Computed values

Crystal; Symmetry; Case; Functional; Remark; E_f [eV]
Ba2ScPbO6; No. 225; neutral Sc monovacancy, 40-atom cell, from the pure elements; PET-OMAD-S (machine-learned potential); -; 14.00
V2Ir9Ni; P4/mmm; neutral Ir vacancy (site 2 of 4), 48-atom cell, from the pure elements; mBEEF; doubtful: it includes the strain energy of another functional's geometry; 3.48
HfRh2Ga; No. 139; neutral Ga monovacancy, 32-atom cell, from the pure elements; r2SCAN meta-GGA; -; 2.72
Cd7S6Se; No. 160; neutral interstitial H atom, 42-atom cell, from the pure elements; DFT (PBEsol); -; 1.57
BaPbO3; No. 74; neutral interstitial Xe atom, 30-atom cell, from the pure elements; r2SCAN+SOC; doubtful: it includes the strain energy of another functional's geometry; 8.09
CaMg8Al4; C2/m; neutral Mg vacancy (12-fold site), 26-atom cell, from the pure elements; DFT (PBEsol); -; 0.88
Fe6BSi2; No. 157; neutral B on the Si site, 27-atom cell, from the pure elements; HSE06 hybrid DFT; doubtful: it includes the strain energy of another functional's geometry; 0.28
Nb2Ti3C5; No. 166; neutral C monovacancy (site 3 of 3), 40-atom cell, from the pure elements; BEEF-vdW; doubtful: it includes the strain energy of another functional's geometry; 0.76
Ti3Mo4RuN8; No. 8; neutral N monovacancy (site 6 of 8), 32-atom cell, from the pure elements; PET-OMat-S (machine-learned potential); -; 0.71
BaGaAlS4; No. 125; neutral Ga self-interstitial, 28-atom cell, from the pure elements; MACE-MPA-0 (machine-learned potential); -; 0.80
TiNi9Sb2; No. 123; neutral Ni monovacancy (site 3 of 4), 48-atom cell, from the pure elements; DFT-LDA; doubtful: it includes the strain energy of another functional's geometry; 0.77
La2CuAl3; P63/mmc; neutral Cu vacancy, 36-atom cell, from the pure elements; r2SCAN+SOC; doubtful: it includes the strain energy of another functional's geometry; 1.61
GaAl2P2As; No. 8; neutral Ga self-interstitial, 36-atom cell, from the pure elements; vdW-DF3-opt2; doubtful: it includes the strain energy of another functional's geometry; 3.30
VPt2Pd; No. 123; neutral vanadium on the Pd site, 32-atom cell, from the pure elements; DFT (PBEsol); -; -0.45
Nb2WSi3C6; P3m1; neutral Nb-on-W antisite, 48-atom cell, from the pure elements; MACE-MPA-0 (machine-learned potential); -; -0.84
LaVO4; No. 88; neutral O self-interstitial, 48-atom cell, from the pure elements; r2SCAN+D3(BJ); -; 1.39
In6GaAs5Sb2; No. 8; neutral As monovacancy (site 2 of 5), 42-atom cell, from the pure elements; DFT (PBEsol); -; 2.43
La2PtGa; P21/m; neutral N interstitial, 32-atom cell, from the pure elements; r2SCAN+D3(BJ); -; -1.73
HfRhP; P31m; neutral Rh-on-Hf antisite, 27-atom cell, from the pure elements; DFT (PBEsol); -; 2.32
Sc4Ru3In; No. 123; neutral In monovacancy, 32-atom cell, from the pure elements; DFT (PBEsol); -; 1.34
Cd4HgZnTe6; No. 8; neutral Zn on the Cd site (site 2 of 4), 36-atom cell, from the pure elements; r2SCAN+D3(BJ)-ATM; -; 0.08
Ca2AlGeAs; P-1; neutral Ca vacancy (8-fold site), 30-atom cell, from the pure elements; r2SCAN meta-GGA; -; 3.37
NaCdSbS3; No. 15; neutral S monovacancy (6-fold site), 24-atom cell, from the pure elements; DFT (PBEsol); -; 2.00
Sr5Tl3; No. 69; neutral Tl monovacancy (10-fold site), 32-atom cell, Sr-rich; DFT (PBEsol); -; 0.33
SrCo2GeP; I4mm; neutral Co interstitial, 25-atom cell, from the pure elements; DFT (PBEsol); -; 1.39
TaCoSi; Pnma; neutral Ta vacancy, 24-atom cell, from the pure elements; HSE06 hybrid DFT; doubtful: it includes the strain energy of another functional's geometry; 4.26
YAsTe; No. 129; neutral Te monovacancy, 48-atom cell, from the pure elements; r2SCAN+SOC; doubtful: it includes the strain energy of another functional's geometry; 1.17
MnCl4; No. 13; neutral Cl monovacancy (1-fold site), 30-atom cell, Cl-rich; r2SCAN meta-GGA; doubtful: it includes the strain energy of another functional's geometry; 0.50
Zn8SSeTe6; Pmm2; neutral Te-on-Zn antisite (next to 1 S and 3 Te), 32-atom cell, from the pure elements; DFT-LDA; doubtful: it includes the strain energy of another functional's geometry; 2.50
Ti5In; No. 189; neutral Ti monovacancy (next to 2 In and 10 Ti), 36-atom cell, In-rich; r2SCAN+SOC; doubtful: it includes the strain energy of another functional's geometry; 1.90
Sr2MgAg4Ga3; No. 115; neutral Mg on the Ag site (site 1 of 3), 30-atom cell, from the pure elements; HSE06 hybrid DFT; doubtful: it includes the strain energy of another functional's geometry; 0.01
MgYNi4; F-43m; neutral Ni-on-Y antisite, 24-atom cell, from the pure elements; r2SCAN meta-GGA; -; 2.69